DFT results

[r2SCAN+rVV10] bare W(110), reaction Hf(NMe2)4 → Hf(NMe2)3* + NMe2* (Hf(NMe2)4 = tetrakis(dimethylamido)hafnium) at a full inhibitor layer of 1-hexyne (bound by BuCCH → C6H9* + ½ H2; 5.4 per nm²), 1.48 nm² cell (remark: not checked against measurements; from a constrained structure, not a true saddle): ETS relative to the separated reactants = 5.65 eV, transition-state energy relative to the adsorbed state = 6.31 eV, TS energy on the inhibited surface relative to that on the uninhibited surface, each at its best site = 9.23 eV
[ωB97M-V//r2SCAN+rVV10] non-crystalline Al₂O₃ with 7.2 surface OH groups per square nanometer, reaction [C5HF6O2]* + MoO2Cl2 → Cl* + [C5HF6O2]MoO2Cl at a full inhibitor layer of hexafluoroacetylacetone (enol) (bound by Hhfac + OH* → C5HO2F6* + H2O; 2.7 per nm²), less one molecule per cell,, 1.11 nm² periodic slab model (remark: not checked against measurements; from a constrained structure, not a true saddle; one patch of a glass that a learned potential made; the constraint may raise the top; the products lie above the transition state; the slab has a lower form): ETS relative to the separated reactants = 0.42 eV
[HSE06-D3(BJ)//r2SCAN+rVV10 with a ωB97M-V cluster correction] α-cristobalite SiO2(101) with 4.9 single silanols per nm², reaction O-MoCl3(OH)* + H2O → O-MoCl2(OH)2* + HCl (co-reactant's ligand exchange; following O-H* + MoCl5 → O-MoCl4* + HCl and then O-MoCl4* + H2O → O-MoCl3(OH)* + HCl; the grafted Mo is bonded to one O of the surface), 1.63 nm² cell (remark: r2SCAN+rVV10 missed its lab check on barriers): forward reaction barrier from the adsorbed state = 1.02 eV, ETS relative to separated reactants = -0.04 eV, ΔE‡_rev (adsorbed products) = 0.26 eV, energetic span of the reaction path, desorption included (largest rise from any state to a later one) = 1.26 eV
[r²SCAN] amorphous phase of In-Ga-Zn-O with 3:2:1 cation stoichiometry, O atom (bonded to 2 In, 1 Ga and 1 Zn; 3.49 Å from the defect) at interstitial H (charge -1; as H on metal; nearest metals In at 1.9 Å, In at 2.0 Å, Ga at 2.8 Å, Ga at 3.0 Å and In at 3.5 Å) (remark: not checked against measurements; a learned potential made the glass; the structure isn't a minimum in HSE06; usually not the lowest form at this charge; without the cell's charged background, about 0.2 eV higher per unit of positive charge; with the core hole its sign may differ): O 1s binding energy shift in the initial-state approximation, relative to the O mean in the pristine film = -0.33 eV, initial-state contribution to the O 1s binding energy shift, referenced to the same atom with no defect present = 0.06 eV
[HSE06 on r2SCAN geometries] amorphous InGaZnO₄ cooled from the melt at 3 K/ps, O atom (bonded to 2 In and 2 Zn at 1.96 to 2.33 Å), quenched, defect-free, sample ID 3 (remark: such values missed their lab check; a learned potential made the glass; the sign means little, as η is near 1): ¹⁷O quadrupole coupling constant (C_Q) = -2.40 MHz
[r2SCAN ΔSCF on r2SCAN+rVV10 geometries] Mo(110) with one threefold-site O atom per two top-layer Mo atoms (2×1 periodicity), Ru atom (in C6H8Ru; bonded to 4 C, and to O and 3 Mo of the surface) of reacted (benzene)(1,3-cyclohexadiene)ruthenium (split into C6H8Ru (on Mo and O) and C6H6 (with no bond to the surface)), coverage = 0.89/nm2 (remark: its lab check passed, but had no case like this; its calibration, in a metal, may not carry over; other products may be lower; less sure for a transition metal in a compound): binding energy of the Ru 3d5/2 photoemission line (zero at the Fermi level, calibrated using one measured line) = 279.61 eV
[r2SCAN-D4//ωB97X-D3(BJ)] gaseous V(NMe2), name: (dimethylamido)vanadium (remark: not checked against measurements): ionization energy without geometry relaxation = 6.31 eV, adiabatic ionisation potential (AIP) = 6.18 eV, vertical electron affinity = 0.33 eV, EA_adiab = 0.37 eV, VDE (anion) = 0.39 eV
[ωB97M-V//ωB97X-D3(BJ)] the gas-phase dissociation MoF2(NH2) → MoF2 + NH2 (remark: not checked against measurements): BDE at 0 K = 3.75 eV
[r2SCAN+rVV10//rev-vdW-DF2] elementary step CH₃C(O)CC(CH₃)O* → CH₃CCC(CH₃)O* + O* at the Al/Ni-terminated (110) surface of NiAl (remark: the same calculation in rev-vdW-DF2 missed its lab check): Ea from the adsorbed reactant = 0.66 eV
[a mean-field microkinetic model on r2SCAN+rVV10//rev-vdW-DF2 (worse than guessing on published processes)] thermal ALD of Rh on Rh(111) from alternating pulses of (η5-C5H5)Rh(CO)2 and N₂H₄, doses: 10 Pa for 2 s then 100 Pa for 10 s, with 5 s purges (remark: this model missed its lab check; the model has no sink for the precursor's carbon, so any that stays limits growth; the slab's lower magnetic state isn't used; self-limited growth; the cycles swing, perhaps falsely, and their mean is taken): net Rh GPC at 400 °C = 1.3 atoms/nm²
[scalar-relativistic MP2] isolated neutral S–Mn diatomic system, lowest-lying state found, central collision (b = 0), energy in the centre-of-mass frame (remark: not checked against measurements): internuclear separation at closest approach for E = 1000 eV = 0.4657 angstrom, internuclear separation at closest approach for E = 3000 eV = 0.3083 angstrom
[DLPNO-CCSD(T)/CBS//B3LYP-D4 plus ωB97M-V/SMD solvation with no outer waters] reaction [Hf(OH)₄(H₂O)₂] + C₂H₄O₃ ⇌ [Hf(C₂H₂O₃)(OH)₂(H₂O)₃] + H₂O in aqueous solution, ligand, in any protonation state: glycolate (remark: not checked against measurements, and ωB97M-V/SMD's mean absolute error on binding constants is 8.1 log units): decadic logarithm of Keq at 25 °C = 5.5